{"compound": "clean Mo(110) surface versus an a-SiO₂ surface with 4.1 OH groups per nm²", "system": "initial uptake of Mo(CO)6 after the inhibitor pyridine (100 Pa; a layer with a one-molecule gap in each cell wherever it stays), precursor at 10 Pa", "method": "transition-state theory on r2SCAN+rVV10 (no better than guessing on published processes)", "remark": "this method missed its lab check on sticking probabilities; first steps on ideal surfaces, not a film's selectivity; one patch of a glass that a learned potential made; the slab has a lower form; this approach missed its lab check on selectivity; uptake on Mo(110) is rough", "base-10 logarithm of the uptake rate on Mo(110) relative to SiO₂ at 150 °C": 9.8, "base-10 logarithm of the uptake rate on Mo(110) relative to SiO₂ at 250 °C": 8.2, "base-10 logarithm of the uptake rate on Mo(110) relative to SiO₂ at 350 °C": 6.8}